Computed values

When NiTi3Sn2(PO4)6 (R3) is calculated with r²SCAN+U, the mean atoms-in-molecules (AIM) charge on Ni is 1.45 e, the mean atoms-in-molecules (AIM) charge on Ti is 2.50 e, the mean atoms-in-molecules (AIM) charge on Sn is 1.54 e, the mean atoms-in-molecules (AIM) charge on P is 3.90 e and the mean atoms-in-molecules (AIM) charge on O is -1.48 e.